Simulation summary

At the HSE06-D3(BJ)//r²SCAN+rVV10 level, a neutral S atom on N's site in hydrogen-covered GaN(0001) (θ_H = 0.75 ML, cell area 1.05 nm²) (remark: r2SCAN+rVV10 missed its lab check; the polar slab has an unscreened field; the reference has a trapped carrier, so it depends on that one's depth) shows a segregation energy from the 6th to the 2nd atomic layer, negative if favorable of -1.63 eV and a segregation energy from layer 6 to layer 4, negative if favorable of -0.54 eV.